DFT results

DFT-HSE06 run on SnZrCl6 (space group R-3, rhombohedral) finished: computed smallest direct gap = 3.363 eV